1. cubic ordered Cs₀.₂₅Rb₀.₇₅Cl (space group #221): DFT (LDA) energy relative to the composition-weighted average of RbCl and CsCl in their Fm3̄m forms 12.09 meV atom⁻¹